DFT results

Q: What does PBEsol give for the (112̄0) surface plane of TiNbCAs in P6̄m2 (6.5 Å thick layer)?
A: The density of states within about 0.2 eV of the Fermi energy is 0.467 states/eV per atom.

Q: What does AM05 give for the (11-20) surface of BaOsF6 in R-3 (7.5 Å film)?
A: The largest single-site spin moment (m_max) is 1.424 Bohr magnetons.

Task: estimate the PET-MAD-S 1.6+D3(BJ) (machine-learned potential) result for NaH2I in P21/m (remark: doubtful).
Answer: mean atomic volume 23.0 Å³ per atom

Task: estimate the r2SCAN result for a neutral Cd-site vacancy in CdZn₃S₃Se in P3m1 (32 atoms per supercell, pure elements as reference).
Answer: E_f 3.91 eV

Task: estimate the HSE06 result for PdNiSn₄ in P4/mmm (remark: doubtful: it includes the strain energy of another functional's geometry).
Answer: heat of formation -0.31 eV per atom

Task: estimate the HSE06 result for Sc₃VRu₄ in P4/mmm.
Answer: density of states within about 0.2 eV of the Fermi energy 0.313 states/eV per atom

Task: estimate the SevenNet-l3i5 (machine-learned potential) result for a neutral Rh-site vacancy in Ru₃Rh₂CoAl₆ in Immm (24 atoms per supercell, pure elements as reference).
Answer: E_f 2.32 eV

Q: What does PBEsol+D3(BJ) give for the (101) surface plane of CuAlSe₂ in P4₂/m (4.2 Å thick layer)?
A: The VBM depth below vacuum is 5.25 eV.

Q: What does r2SCAN give for Li4Cl3Br in Pm-3m?
A: The threshold energy for strong absorption (10 per micrometer) is 7.439 eV, the reflectance at 589 nm is 8.040 %, the real refractive index (589 nm) is 1.792, the imaginary part of the refractive index at 589 nm is 0.000, the real refractive index (193 nm) is 2.170 and the imaginary part of the refractive index at 193 nm is 0.000.

Task: estimate the PBEsol result for BaVNiAsP in C222₁.
Answer: heat of formation -0.84 eV per atom

Q: What does PBEsol give for RbCsAu4P2 in F222?
A: The mean atomic volume is 31.6 Å³ per atom.

Task: estimate the HSEsol result for a neutral In interstitial in InBi in Cmce (32-atom cell).
Answer: density of states within about 0.4 eV of the Fermi energy 0.446 states/eV per atom

Q: What does HSE06 give for the (100) surface plane of SrO₂ in Cmcm (10.3 Å thick layer)?
A: The calculated smallest direct gap is 3.997 eV.

Q: What does HSE06+D3 give for a sheet of TiCl₂ in Fmm2 (N = 3 layers)?
A: The calculated smallest direct gap is 1.630 eV.

Q: What does LDA give for a neutral Zn-on-Mg antisite defect (site 1 of 2) in Mg₂CdZn₅O₈ in P3m1 (48 atoms per supercell, pure elements as reference) (remark: doubtful: it includes the strain energy of another functional's geometry)?
A: The E_f is 2.13 eV.

Task: estimate the r²SCAN-L result for a Se-on-O substitution (2-fold site) in sanmartinite (ZnWO₄) (substituted fraction x = 1/16) (remark: doubtful: it includes the strain energy of another functional's geometry).
Answer: substitutional energy 4.05 eV

Q: What does r2SCAN give for CuGa₅O₈ in F4̄3m?
A: The lattice parameter a is 8.326 Å.

Task: estimate the r²SCAN+D3(BJ) result for the (101̄0) surface plane of MAX-phase Hf₂AlC (8.4 Å thick layer) (remark: doubtful: it includes the strain energy of another functional's geometry).
Answer: specific surface energy 2.73 J/m^2

Task: estimate the HSE06 result for a Zn-on-Pt substitution in La₂PtPd₅ in Pbam (substituted fraction x = 1/4).
Answer: density of states within about 0.4 eV of the Fermi energy 0.187 states/eV per atom

Q: What does MS1 give for the (010) surface of KCN6O2 in P-1 (12.1 Å film)?
A: The EA is 3.10 eV.

Q: What does PBEsol+SOC give for TiPt₂Al₄ in R3̄m?
A: The magnetization M is 0.10 μB/atom.

Task: estimate the PBEsol result for a neutral Au-on-Bi antisite defect in YAuBi₂ in P4/mmm (32 atoms per supercell).
Answer: density of states within about 0.4 eV of the Fermi energy 0.461 states/eV per atom

Task: estimate the HISS result for a sheet of CeH₂P₂O₆ in P3̄m1 (N = 3 layers).
Answer: VBM depth below vacuum 8.46 eV

Task: estimate the PBEsol result for In6GaBi in P4/mmm.
Answer: density of states within about 0.4 eV of the Fermi energy 0.464 states/eV per atom